Computed values

DFT (LDA) predicts that Pb2HfTiO6 (P4/mmm) has a volume of 12.7 Å³/atom. PET-MAD-S 1.6+D3(BJ) (machine-learned potential) gives ordered W0.5Mo0.5SSe (P-6m2) (uniaxial strain ε = +0.75% along [1-100]) a volume of 19.3 Å³/atom.